DFT results

COOH adsorbed on Rh(111) with a precoverage of 6.0 CO nm⁻², slab area 1.01 × 10⁻¹⁴ cm² per cell by rev-vdW-DF2 -> shortest interfacial O–Rh bond, adsorbate O to surface Rh 2.12 Å, shortest interfacial C–Rh bond, adsorbate C to surface Rh 2.00 Å, longest intra-adsorbate O-C bond length 1.31 Å, intra-adsorbate O–H bond length 0.99 Å